Computed values

Formula  Case  Method  Remark  Result
a-InGaZnO4  O atom (bonded to 2 In, 1 Ga and 1 Zn; 3.35 Å from the defect) at an O vacancy (charge +2; the missing O was bonded to 1 In, 1 Ga and 1 Zn; nearest metals Ga at 2.3 Å, In at 2.5 Å, Zn at 2.7 Å, Ga at 2.7 Å and Ga at 3.2 Å)  r2SCAN  such values missed their lab check; a learned potential made the glass  ¹⁷O quadrupole coupling constant (C_Q) 2.20 MHz; asymmetry parameter of the nuclear quadrupole interaction 0.89
Si0.5Ge0.5(100)(2×1) with one H on each dimer atom and 2.4 HF per nm² adsorbed onto it  removal of one surface atom as GeH2(g), A = 1.23 nm² per surface cell  HSE06//r2SCAN+rVV10  not checked against measurements; a rebuilt layer, which a real surface needn't reach; an upper bound; one random arrangement of the alloy  removal energy of the most easily removed site found, with surface species providing any ligands 2.83 eV
(2×1)-reconstructed Si(100) surface with each dimer atom capped by one F  O atom (in OH; bonded to H, and to Si of the surface; donating an H bond to O) of reacted H2O2 (split into 2 × OH (on Si)), coverage 0.85 × 10¹⁴ cm⁻²  HSE06 ΔSCF on r2SCAN+rVV10 geometries  other products may be lower  O 1s XPS binding energy referred to the vacuum level of the surface before adsorption and calibrated to a single measured peak 537.84 eV
the gas-phase reaction Si(CH3)3(N(CH3)2) + Si(O)(OSiH3)2 → Si(CH3)3(OSi(OSiH3)2(N(CH3)2))  second reactant: a molecular model of a silanone, which is an Si=O; surface modeled: silica  PBE0-D3(BJ)//ωB97X-D3(BJ)  not checked against measurements  enthalpy change of the reaction at 298 K -335.8 kJ mol⁻¹
amorphous ternary oxide containing gallium and zinc in a mole ratio of 1 to 1  Ga atom (with a share of the trapped electrons; neighbours O at 1.88, 1.90 and 1.94 Å; nearest metal Ga at 2.36 Å; 1.5 Å from the defect) at an O vacancy (charge 0; the missing O was bonded to 3 Ga; nearest metals Ga at 1.5 Å, Ga at 1.7 Å, Ga at 2.7 Å, Zn at 3.1 Å and Zn at 3.2 Å)  r2SCAN  a learned potential made the glass  ns(defect) − ns(no defect) within the same atom's sphere 0.11
amorphous In-Ga-Zn-O (In:Ga:Zn = 5:1:6)  In atom (neighbours O at 2.14, 2.16, 2.16, 2.17 and 2.27 Å; nearest metal Zn at 3.00 Å; 3.46 Å from the defect) at interstitial H (charge 0; as H on metal; nearest metals Zn at 1.8 Å, Zn at 1.8 Å, In at 2.1 Å, Zn at 2.9 Å and In at 3.5 Å)  r2SCAN  a learned potential made the glass; the structure isn't a minimum in HSE06; this method's Ga and In couplings were 30 to 70% too small in two measured radicals; the isotropic part lacks core polarization; this form is never the stable one in HSE06  ¹¹⁵In isotropic hyperfine coupling constant -44.4 MHz; A_min(¹¹⁵In) (hyperfine principal value of smallest magnitude) -44.0 MHz; intermediate-magnitude principal value of the ¹¹⁵In hyperfine tensor -44.3 MHz; ¹¹⁵In hyperfine interaction along the principal axis of strongest coupling -44.8 MHz
Ir(111), with a quarter layer of O in fcc hollows (2×2), after adsorbing 7.9 Cl per nm²  removal of one surface atom as IrCl3(g), A = 1.02 nm² per surface cell  r2SCAN+rVV10  not checked against measurements; an upper bound  removal energy of the most easily removed site found, with surface species providing any ligands 4.13 eV
clean copper (100) surface  ordered monolayer of the phosphonic acid C6H7O3P (R-PO(OH)2 → RPO3* + H2, R = phenyl), grafting density 5.26 molecules/nm², 2 per simulation cell  BEEF-vdW on rev-vdW-DF2 geometries  not checked against measurements  ΔE_rxn per molecule (vs uncoated surface + gas, negative if favourable) 0.18 eV; WF of the uncoated surface 4.74 eV